First-principles data

formula & space group & case & theory & calculated largest E$_g$ near the Fermi energy [eV] & calculated energy of the lowest unoccupied state relative to the highest occupied state [eV] & experiment \\
\hline
chalcopyrite CuGaSe2 & I-42d & - & PBEsol & 0.229 & 0.229 & band gap = 1.73 eV (chalcopyrite, low temperature) \\
diaspore (HAlO$_2$) & Pnma & - & HSE06 & 7.871 & 7.871 & - \\
zincblende CdTe & F$\bar{4}$3m & neutral Te vacancy, 32-atom simulation cell & r2SCAN & 1.500 & 1.500 & undoped CdTe (F-43m): band gap = 1.56 eV (bulk) \\
trigonal HfSnS$_4$ & P3m1 & S-site As (site 1 of 4), site fraction 1/16 & HSEsol & 0.923 & 0.000 & - \\
HfSnO4 & I41md & neutral O vacancy (next to 2 Hf and 1 Sn), 24-atom cell & r2SCAN & 2.276 & 2.276 & - \\
monoclinic Si$_2$GeO$_6$ & C2 & - & PBE+D3(BJ) & 4.715 & 4.715 & - \\
wurtzite BN & - & with +1.5% equibiaxial strain applied parallel to (0001) & HSE06 & 6.642 & 6.642 & unstrained BN (hexagonal, P63/mmc): band gap = 5.95 eV (single crystal, direct, estimated from experiment) \\
rhombohedral LaYAl$_2$O$_6$ & R32 & - & LDA & 4.598 & 4.598 & - \\
GaAl5P6 & Cm & Sn substituting for P (site 2 of 6), 1 in 18 & HSE06 & 1.319 & 0.173 & - \\
anhydrite (CaSO$_4$) & Cmcm & - & LDA & 5.939 & 5.939 & - \\
monoclinic LuScTa$_2$O$_8$ & P2 & - & PBE & 4.119 & 4.119 & - \\
trigonal Cd$_2$HgS$_3$ & P3m1 & neutral S vacancy (next to 4 Cd), biaxial ε$_∥$ = -1% in (0001) ({111} in cubic indices), 24 atoms/cell & HSE06 & 1.367 & 1.367 & - \\